Simulation summary

crystal & symmetry & case & theory & volume [A^3/atom] \\
\hline
TiGeO₄ & #119 & (110) plane strained biaxially by -2.4% & PBEsol & 10.8 \\
InGa₄PAs₄ & #160 & under 2 GPa pressure & r2SCAN & 22.7 \\